Computed values

PET-MAD-S 1.6 (machine-learned potential) gives Ca3Ag3SbP2 (space group No. 189) a formation energy of -0.83 eV per atom.